Computed values

Calculations on W migration by the interstitial mechanism in Mo2N (I41/amd) with RPBE on r2SCAN geometries (remark: not checked against measurements; the host's order may not be its lowest; the perfect host can distort, which makes this less sure; the ideal crystal is unstable in this method; a lower, rearranged form of the interstitial may be missing; a lower path may be missing) yield an E<sub>m</sub> along [010] of 0.71 eV, an upper limit on the migration energy for diffusion in all three dimensions of 0.78 eV, a solution energy at the highest saddle point, relative to bulk W of 7.21 eV and an E<sub>m</sub> for the direct interstitial mechanism, solute never residing on a host site of 0.50 eV.

With RPBE//r2SCAN+rVV10, we obtain for the reaction Hf* + 4 F* + 4 HNMe2(g) → Hf vacancy + Hf(NMe2)4(g) + 4 HF(g) at a top Hf atom (originally bonded to 6 F) on HfF<sub>4</sub> (100) surface (A = 1.52 nm² per surface cell) (remark: r2SCAN+rVV10 missed its lab check on which materials etch) an overall reaction energy, normalised to the number of atoms removed of 6.02 eV.

Calculations on W adsorbed on free-standing single-layer h-BN with rev-vdW-DF2 (remark: such values missed their lab check) yield a (+/0) thermodynamic transition level above the valence band edge of 1.02 eV, a (+1/0) charge transition level relative to the vacuum level of -4.95 eV, a (0/-) thermodynamic transition level above the valence band edge of 3.80 eV and a (0/-1) charge transition level relative to the vacuum level of -2.17 eV.

With HSE06-D3(BJ)//r2SCAN+rVV10, we obtain for the reaction O-H* + Ru(EtCp)2 → O-Ru(EtCp)* + EtCpH (Ru(EtCp)2 = bis(ethylcyclopentadienyl)ruthenium) at a full inhibitor layer of butyltrihydroxysilane (bound by Si(nBu)(OH)3 → SiC4H11O3* + H*; 2.8 per nm²), less one molecule per cell, on methylated amorphous SiO2 (a model of SiOCH), with 2.8 Si-CH3 and 1.4 OH per nm² (1.45 nm² cell) (remark: not checked against measurements; one patch of a glass that a learned potential made; the slab may have a lower form) a saddle-point energy relative to the isolated reactants of 2.09 eV, an activation barrier from the adsorbed state of 3.05 eV, a shift of the transition-state energy by the inhibitor, inhibited less uninhibited surface, each at its best site of 0.85 eV, an energy of the adsorbed products relative to the separated reactants of 1.24 eV and a reaction energy between isolated reactants and isolated products of 2.05 eV.

With r2SCAN molecular dynamics, we obtain for one impact of a neutral 75 eV Ar atom on ML MoS<sub>2</sub> (incident along the normal, aimed at a point 0.1 Å from the middle of the widest gap between the top atoms, on a line that passes 1.73 Å from S at the top and 1.87 Å from S at the top, slab at 0 K) (remark: one trajectory, not a mean) a distance of closest approach between the projectile and any Mo atom of 1.86 Å, a distance of closest approach between the projectile and any S atom of 1.84 Å, a largest kinetic energy acquired by a recoiling S atom of the target of 2.51 eV and a largest kinetic energy acquired by a recoiling Mo atom of the target of 1.49 eV.

Calculations on the band of the symmetric N-H stretch of weakly hydrogen-bonded NH2 bonded to Al (3 modes per cell) at the reacting site after the step N-H* + HfCl4 → N-HfCl3* + HCl on (NH<sub>2</sub> + H)/AlN(10-10) at full coverage (one NH<sub>2</sub> atop each surface Al, one H atop each surface N) (A<sub>cell</sub> = 0.9 nm²) with HSE06-D3(BJ) (remark: the product may have lower forms) yield a mean harmonic wavenumber weighted by IR intensity of 3525 cm-1.

With harmonic transition-state theory on rev-vdW-DF2, we obtain for the elementary step N<sub>2</sub>* → 2N* on Rh(111) with a N precoverage of 6.0 × 10¹⁴ atoms/cm² (lateral cell area: 1.01 nm²) (remark: this method missed its lab check on clean surfaces' barriers; the layer has a lower arrangement that the search missed) a log10(k<sub>f</sub>/s⁻¹) at 200 °C of -20.1, a log10(k<sub>f</sub>/s⁻¹) at 300 °C of -14.6, a log10(k<sub>f</sub>/s⁻¹) at 400 °C of -10.7 and a log10 of the probability of reaction per impinging gas molecule at 300 °C, provided the layer does not block it of -25.2.

Calculations on an isolated pair of neutral Al and Cd atoms (lowest electronic state found, head-on collision, by centre-of-mass energy) with scalar-relativistic Hartree-Fock (remark: not checked against measurements) yield a closest-approach distance at 1 eV of 2.314 Å, a closest-approach distance at 3 eV of 2.002 Å, a closest-approach distance at 10 eV of 1.614 Å, a closest-approach distance at 30 eV of 1.300 Å, a closest-approach distance at 100 eV of 1.014 Å and a closest-approach distance at 300 eV of 0.777 Å.

Calculations on the reaction of SiH<sub>3</sub>-NHSiH<sub>3</sub> (H-rich nitride or polysilazane model cluster) with liquid water to break the Si–N bond (+3 explicit H2O, pure H2O, associative, not the lowest path found) with LC-ωPBE-D3(BJ)/SMD//B3LYP-D4 (remark: this method missed its lab check; ωB97M-V's Si-N barriers are far below those from measured etch rates) yield a Gibbs free energy barrier at 25 °C (largest rise from the reactants or any preceding minimum) of 101.3 kJ mol⁻¹.

Calculations on the gas-phase reaction VPhCl3 → VCl3 + Ph with ωB97M-V//PBE0-D3(BJ) (remark: not checked against measurements; unsure, as CCSD(T) disagrees) yield a bond dissociation energy at 298 K (as an enthalpy) of 199.4 kJ mol⁻¹, a ΔG<sub>rxn</sub> at 298 K and 1 bar of 149 kJ mol⁻¹, a ΔG<sub>rxn</sub> at 500 K and 1 bar of 113 kJ mol⁻¹ and a ΔG<sub>rxn</sub> at 700 K and 1 bar of 78 kJ mol⁻¹.

Calculations on the aqueous cleavage of the Si-Si bond of SiH2(OH)-SiH2CH3 (a cluster model of carbon-doped silicon) by HF2⁻ (3 further explicit waters, etchant at 1 mol/L, associative path) with LC-ωPBE-D3(BJ)/SMD//B3LYP-D4 (remark: this method missed its lab check) yield a Gibbs free energy barrier at 25 °C (largest rise from the reactants or any preceding minimum) of 110.4 kJ mol⁻¹ and a per-bond log10 TST rate (rate in s⁻¹) for 1 M etchant at T = 25 °C of -6.5.

With LAK on r2SCAN geometries, we obtain for an O atom (bonded to 2 In and 1 Ga at 1.83 to 2.14 Å) in a-InGaZnO (In:Ga:Zn = 3:2:1) (non-defective cell, melt-quench realization 1) (remark: such values missed their lab check; a learned potential made the glass) a ¹⁷O quadrupolar coupling constant C_Q of 4.46 MHz.

Calculations on the reaction Ru(tmm)(CO)3 → Ru(tmm)(CO)2* + CO (Ru(tmm)(CO)3 = tricarbonyl(trimethylenemethane)ruthenium) at a full inhibitor layer of trichloro(propyl)silane (bound by Si(nPr)Cl3 + H* → SiC3H7Cl2* + HCl; 2.6 per nm²), less one molecule per cell, on amorphous Si3N4 with 4.3 NH2 and 4.3 NH per nm² (1.16 nm² cell, gas at 10 Pa) with transition-state theory on rev-vdW-DF2//r2SCAN+rVV10 (remark: not checked against measurements; an unconfirmed saddle; its edge-sharing tetrahedra may be unusually reactive; one patch of a glass that a learned potential made; the slab has a lower form; with estimated vibrations) yield an Arrhenius activation energy for reaction from the adsorbed state (250 °C) of 2.02 eV, a log10 of the rate constant from the adsorbed state in s⁻¹ at 250 °C of -6.0, a lg(k<sub>rev</sub>/s⁻¹), T = 250 °C of 11.1 and a log10 of the reaction probability at 250 °C of -20.4.

Calculations on the reaction Ru(EtCp)(dmpd)(g) + 14 NH3(g) → Ru(s) + 14 HCN(g) + 24 H2(g) (dmpd: 2,4-dimethylpentadienyl) with r2SCAN+rVV10//rev-vdW-DF2 (remark: this method missed its lab check, putting depositions too far uphill) yield a reaction energy (electronic) of 34.41 eV, a reaction free energy at 200 °C with each gas at 1 bar of 14.12 eV, a reaction free energy at 300 °C with each gas at 1 bar of 11.04 eV and a reaction free energy at 400 °C with each gas at 1 bar of 7.90 eV.

With HSE06 on r2SCAN geometries, we obtain for a Zn atom (bonded to 4 O; 3.41 Å from the defect) at an O vacancy (charge +2; the missing O was bonded to 4 Zn; nearest metals Zn at 2.1 Å, Zn at 2.4 Å, Zn at 2.5 Å, Zn at 2.9 Å and Ga at 3.0 Å) in amorphous Ga-Zn oxide (Ga:Zn = 1:2) (remark: such values missed their lab check; a learned potential made the glass; includes a lasting rearrangement of the glass) a QCC C_Q for Zn-67 of 18.5 MHz.

Calculations on wurtzite Ga<sub>0.75</sub>Sc<sub>0.25</sub>N with 8.33% Y on the cation sublattice (zero external stress, single Ga<sub>32</sub>Sc<sub>12</sub>Y<sub>4</sub>N<sub>48</sub> SQS cell, lowest-lying free (unconstrained) switching path found, 48-f.u. cell) with HSE06 on r2SCAN+rVV10 geometries yield a calculated E<sub>gap</sub> (at the transition state) of 3.16 eV.

Calculations on a (10-10)-cut slab of B4 (wurtzite, P63mc) GaN with 6 cationic layers and vacuum on both sides (ε<sub>∥</sub> = -2% (biaxial), no surface passivation) with r2SCAN+rVV10 (remark: not checked against measurements; rough) yield a ΔE(S→T) of 3.2 eV.

With RPBE//rev-vdW-DF2, we obtain for C<sub>2</sub>H<sub>2</sub> on the Mo/Si-terminated (110) surface of tetragonal MoSi<sub>2</sub> (remark: the same calculation in rev-vdW-DF2 missed its lab check on binding energies) a Gibbs adsorption energy within the harmonic approximation at 200 °C and 10 Pa of -1.10 eV, a Gibbs adsorption energy within the harmonic approximation at 300 °C and 10 Pa of -0.83 eV and a Gibbs adsorption energy within the harmonic approximation at 400 °C and 10 Pa of -0.57 eV.

Calculations on a pair made of a missing C atom and a F dopant on a C site (VC–FC) in 4H-silicon carbide (P6<sub>3</sub>mc) (4H polytype, charge +2, spin 1/2, on the quasi-cubic site of C and the quasi-cubic site of C, about C1 symmetry, nucleus: Si with 3 C at 1.87 to 1.90 Å and 1 Si at 2.65 Å, with the most spin) with r2SCAN on HSE06 geometries yield a spin density integrated over the atom's Voronoi cell of 0.257 electrons.

Calculations on gaseous GaEt3(OMe2) with PBE0-D3(BJ) yield an electric dipole moment of 3.44 D, an orbital energy of the HOMO of -6.31 eV, a calculated energy difference between the LUMO and the HOMO of 5.96 eV, a zero-point correction of 724.0 kJ mol⁻¹, a standard absolute molar entropy, 298 K of 555 J/(mol K) and a harmonic frequency of the mode with the highest IR intensity of 3022 cm-1.

With r2SCAN+rVV10, we obtain for 3-layer H-MoTe<sub>2</sub> with AbA CaC AbA stacking (site letters run upward, anions uppercase, external field D/ε0 measured along the upward normal, nuclei fixed, step = V<sub>above</sub> − V<sub>below</sub> in vacuum once the external field's own potential is taken out) (remark: not checked against measurements) a potential step at an applied field of -2 V/nm of -3776.1 mV, a potential step at an applied field of -1 V/nm of -1887.9 mV, a potential step at an applied field of -0.4 V/nm of -755.3 mV, a potential step at an applied field of 0 V/nm of 0.0 mV, a potential step at an applied field of 0.4 V/nm of 755.3 mV and a potential step at an applied field of 1 V/nm of 1887.9 mV.

Calculations on the Ru_Ir substitutional defect in the outermost plane of the stepped Ir(211) facet with RPBE on rescaled rev-vdW-DF2 geometries (remark: the same calculation in rev-vdW-DF2 missed its lab check on pure metals) yield a substitutional energy of Ru at the Ir site (μ_Ru and μ_Ir from the pure solids) of 0.13 eV and an E<sub>segr</sub> from a like site at 4.6 Å depth to this site (negative if exothermic) of 0.30 eV.

With rev-vdW-DF2//r2SCAN+rVV10, we obtain for the reaction [C4H12NSi]* + Mo(C6H6)2 → [C4H12NSi]Mo(C6H6)* + C6H6 at a full inhibitor layer of bis(dimethylamino)dimethylsilane (bound by SiMe2(NMe2)2 + H* → SiC4H12N* + C2H7N; 1.8 per nm²) on amorphous Al2O3 with 7.2 OH per nm² (1.11 nm² cell) (remark: not checked against measurements; a structure isn't fully relaxed; from a constrained structure, not a true saddle; one patch of a glass that a learned potential made; the slab has a lower form; the true top may be higher) a saddle-point energy relative to the isolated reactants of 1.80 eV.

Calculations on a Mn dopant on a Ge site (MnGe) in α-germanium telluride (R3m) with DD-RSH-CAM (remark: this method missed its lab check) yield an only stable charge state q of 0.00 e.

Calculations on an O atom (bonded to 2 In and 1 Zn; 2.99 Å from the defect) at an O vacancy holding two H (charge 0; as two H on metals; the missing O was bonded to 1 In and 2 Ga; nearest metals Ga at 1.6 Å, In at 2.2 Å, Ga at 2.5 Å, Zn at 2.9 Å and Ga at 3.6 Å) in low-density a-InGaZnO<sub>4</sub> (ρ = 5.53 g/cm³) with HSE06 on r2SCAN geometries (remark: such values missed their lab check; a learned potential made the glass) yield a ¹⁷O quadrupolar coupling constant C_Q of 5.97 MHz.

Calculations on a free-standing HfO<sub>2</sub> slab (parent phase: polar orthorhombic Pca21, orientation: (101), cation layers: 8) (P ∥ c, OH⁻(ads) on the P+ face and H⁺(ads) on the P− face, 2 of each per 36 Å² cell) with LDA on r2SCAN+rVV10 geometries (remark: not checked against measurements; includes the effect of the field from its faces' net charge) yield a slab energy in excess of the bulk crystal and free H<sub>2</sub>O at 0 K, divided by the total area of both surfaces of 1.069 J m⁻², a relative energy (references: bulk monoclinic P21/c and free H<sub>2</sub>O, 0 K) of 352.2 meV per cation and a H<sub>2</sub>O adsorption energy per pair of charges placed on the faces, relative to the clean slab (negative if exothermic) of -2.583 eV.

Calculations on a pair made of a H interstitial and Au on a lattice site (H<sub>i</sub>–Au<sub>Si</sub>) in silicon (charge -1, spin 1/2, about C1 symmetry, nucleus: Si with 4 Si at 2.36 to 2.37 Å, 5.95 Å from the atom with the most spin) with DD-PBE0 on HSE06 geometries yield a spin density integrated over the atom's Voronoi cell of 0.039 electrons.

With ωB97M-V/SMD//B3LYP-D4 with 12 explicit outer waters plus a DLPNO-CCSD(T) correction found without them, we obtain for the aqueous equilibrium [Cu(NH3)(H2O)2]⁺ + NH3 ⇌ [Cu(NH3)2]⁺ + 2 H2O (remark: the same calculation in ωB97M-V/SMD missed its lab check; the method's mean absolute error on like measurements is 2.3 log units) a decadic logarithm of the complexation constant at 25 °C of 8.1.

Calculations on Al-Sc divacancy in Al2Sc (Fd-3m) with PBEsol (remark: not checked against measurements) yield a binding energy (Al vacancy and Sc vacancy, energy released on pairing) of 0.20 eV.

With LAK on r2SCAN geometries, we obtain for an O atom (bonded to 1 Ga and 3 Zn at 1.90 to 2.04 Å) in a-InGaZnO (In:Ga:Zn = 1:1:2) (non-defective cell, melt-quench realization 4) (remark: such values missed their lab check; a learned potential made the glass) a ¹⁷O quadrupolar coupling constant C_Q of -3.08 MHz.

Calculations on one Ti atom on free-standing graphene with a divacancy whose 4 rim atoms are replaced by N with rev-vdW-DF2 on r2SCAN+rVV10 geometries (remark: not checked against measurements; leaving the opening costs more) yield an activation energy for penetration of the sheet from the site where it lands of 0.45 eV.

Calculations on H2 adsorbed on a full inhibitor layer of methanethiol (bound by MeSH → CH3S* + ½ H2; 6.1 per nm²) on bare Cu(111) slab (slab cell with a surface area of 1.48 nm²) with transition-state theory on r2SCAN+rVV10 (remark: this method missed its lab check on layers' densities and losses) yield a 350 °C rate constant for desorption as the intact molecule, as log10(k/s⁻¹) of 13.0 and a 450 °C rate constant for desorption as the intact molecule, as log10(k/s⁻¹) of 12.9.